First-principles data

| compound | case | expt. | functional | EA [eV] |
|---|---|---|---|---|
| CdSe | film with its surfaces parallel to the (110) planes, about 9 Å thick | - | WC | 4.36 |
| 4H-GaSe | two-dimensional structure, 3 layers | GaSe (phase not stated): electron affinity = 3.35 eV | HSE06@PBE | 3.58 |
| fluorite-type BaCl2 (111) surface | 12.8 Å film | - | PBE0@PBE | 1.17 |
| fluorite CaF2 (111) surface | 9.6 Å film | - | WC | 1.40 |